Calculated properties

InRh<sub>2</sub>Sm (space group Fm-3m) / DFT-PBE / bulk modulus B 123 GPa
Ca<sub>3</sub>Hg<sub>3</sub>Pb<sub>4</sub>S<sub>10</sub> (space group Pm) / DFT-r2SCAN / mass per unit volume 6.24 g/cm3 / E<sub>compound</sub> − E<sub>competing</sub> phases 50 meV/atom / cohesive energy (E<sub>coh</sub>) 3.45 eV per atom
Mg<sub>2</sub>NaPS (space group P3m1) / derived from G0W0 with the Wannier-Mott model (from r2SCAN) / computed abs(E<sub>g</sub>,opt − 3.1 eV) 0.38 eV
NiOsSi (space group P-62m) / DFT-r2SCAN / ΔH<sub>f</sub> -0.3 eV per atom
CaH<sub>2</sub>O<sub>2</sub> (space group Pca2<sub>1</sub>) / r2SCAN+D3 / mass per unit volume 2.64 g/cm3; vs lab value: CaH2O2 (hexagonal, P-3m1): density = 2240 kg/m³ (298 K)
As<sub>2</sub>Ba<sub>2</sub>Cr<sub>3</sub>O<sub>2</sub> (space group I4/mmm) / DFT-r2SCAN / mass per unit volume 5.90 g/cm3 / cohesive energy (E<sub>coh</sub>) 4.39 eV per atom / density of states at the Fermi level 0.40 per eV per atom
antiperovskite AlLa<sub>3</sub>N / DFT-PBE / net magnetization 0.0 μB/atom
B<sub>12</sub>Ca<sub>3</sub>Li<sub>2</sub>Si<sub>2</sub> (space group I4/mmm) / DFT-r2SCAN / net magnetization 0.0 μB/atom
Ca<sub>2</sub>O<sub>5</sub>V<sub>3</sub> (space group P4<sub>2</sub>/m) / DFT-r2SCAN / computed smallest valence-to-conduction band separation at the same k-point 1.57 eV
F<sub>6</sub>RbScTl<sub>2</sub> (space group Fm-3m) / G₀W₀@r2SCAN (with r2SCAN's spin-orbit coupling added) / computed smallest direct gap from G0W0 with spin-orbit coupling 7.38 eV / computed direct QP gap minus fundamental QP gap (G_0W_0, SOC included) 0.00 eV
Na2CdSiS4 (space group I-4) / HSEsol / computed E<sub>g</sub> 3.8 eV
CdF<sub>6</sub>Pb<sub>2</sub> (space group Immm) / PBE0 / ΔH<sub>f</sub> -2.4 eV per atom
Li2CoGeO4 (space group Pc) / r2SCAN+U / maximum on-site magnetic moment 2.50 μB / magnetization 0.00 T / min(E<sub>non</sub>-FM) − E<sub>FM</sub> -2 meV per magnetic atom
FeKMnP<sub>2</sub> (space group P4<sub>2</sub>/mmc) / r2SCAN+rVV10 / mass per unit volume 3.47 g/cm3 / E<sub>compound</sub> − E<sub>competing</sub> phases 28 meV/atom / cohesive energy (E<sub>coh</sub>) 3.86 eV per atom / density of states at the Fermi level 0.27 per eV per atom
CoLuSn (space group Pnma) / DFT-r2SCAN / computed E<sub>g</sub> 0.0 eV
I<sub>7</sub>IrNb (space group C2/m) / the learned potential PET-MAD, at its own relaxed structure and not DFT's / mean atomic volume of the MLFF-optimized structure 34.46 Å³ per atom / ML-potential energy of formation for structures optimised with the same potential -0.376 eV per atom / ΔE<sub>MLIP</sub> vs. competing phases (all phases MLIP-relaxed) 57 meV/atom
Ta4Co2N (space group Fd-3m) / PBEsol+DMFT at 600 K with a fixed double counting / DMFT magnetic-ion character of the band-edge states (lesser of the two edge values, 0 if there is no gap or a broad band defines it) 0.0 % / average long-lived magnetic moment of the Co atoms from DMFT 0.4 μB
As<sub>4</sub>Cu<sub>2</sub>Nb<sub>3</sub> (space group P-3m1) / DFT-r2SCAN / mass per unit volume 7.65 g/cm3 / E<sub>compound</sub> − E<sub>competing</sub> phases 194 meV/atom / cohesive energy (E<sub>coh</sub>) 4.63 eV per atom / density of states at the Fermi level 0.63 per eV per atom
Br<sub>2</sub>CrCsI (space group P4/mmm) / r2SCAN+U+rVV10 / net magnetization 0.8 μB/atom
CsI (space group P6<sub>3</sub>/mmc) / DFT-HSE06 / net magnetization 0.0 μB/atom
Br<sub>4</sub>H<sub>8</sub>N<sub>2</sub> (space group Cmce) / r2SCAN+rVV10 / net magnetization 0.0 μB/atom
CuKPdS<sub>3</sub> (space group C2/m) / DFT-r2SCAN / average volume per atom 27 Å³ per atom
LiMnN (space group P4/nmm) / DFT-r2SCAN / mass per unit volume 4.13 g/cm3 / cohesive energy (E<sub>coh</sub>) 3.74 eV per atom
IrLiP<sub>2</sub> (space group P6<sub>3</sub>/mmc) / DFT-r2SCAN / net magnetization 0.0 μB/atom